Calculated properties

LDA predicts that F4 La1 Rb1(11-20) [R-3m, rhombohedral] (4.2 Å thick film) has an EA of 1.5 eV.
GGA-PBE gives a neutral selenium monovacancy in a sheet of Se1 Te1 W1 (supercell of 36 atoms) (remark: doubtful) an EA of 4.1 eV.
HSE gives Mg1 S1 Se4 Zn4(11-20) [R3m, rhombohedral] (6.0 Å thick film) an EA of 3.2 eV.
HSE06@PBE predicts that Al1 Ga1 Sb2(11-20) [R3m, rhombohedral] (13.2 Å thick film) has an EA of 3.8 eV.
GGA-PBE gives CuPt-ordered Ga2PAs(11-20) [R3m, rhombohedral] (6.0 Å thick film) an EA of 4.8 eV.
LDA predicts that PbFCl-type ZrOS(100) (5.4 Å thick film) has an EA of 4.4 eV.
HSEsol gives Cd2 Pb3 Se5(010) [C2/m, monoclinic] (9.0 Å thick film) an EA of 3.6 eV.
GGA-PBEsol predicts that Al1 As1 Ga1 P1(11-20) [P3m1, trigonal] (7.9 Å thick film) has an EA of 3.9 eV.
optB88-vdW gives Cs1 F6 Sb1(11-20) [R-3, rhombohedral] (7.6 Å thick film) an EA of 5.2 eV.
HSE06@PBE gives the (11-20) surface of AlInO3 [R3c] (10.3 Å film) an EA of 4.5 eV.
PBE+D3(BJ) predicts that an isolated sheet of S3 Se7 Sn5 [Cm, monoclinic] (1 monolayer) (remark: doubtful) has an EA of 5.2 eV.
PBEsol+D3(BJ) predicts that an isolated sheet of Bi2 Te3 [R-3m, rhombohedral] (1 monolayer) has an EA of 4.2 eV. Measurements on Bi2 Te3 (R-3m) find an electron affinity of 5.2 eV.